Q: What does GGA-PBEsol give for Ti3C2N (I4/mmm)?
A: The N(E) within ~0.2 eV of E_F is 0.263 states/eV per atom, the Hill shear modulus is 207.6 GPa, the Young's modulus (Voigt–Reuss–Hill average) is 499.6 GPa, the elastic stiffness c11 is 544.8 GPa, the elastic stiffness c12 is 166.4 GPa and the elastic stiffness c13 is 128.0 GPa.

Q: What does GGA-PBEsol give for Y3GaN (Pm-3m)?
A: The calculated energy band gap is 0.00 eV.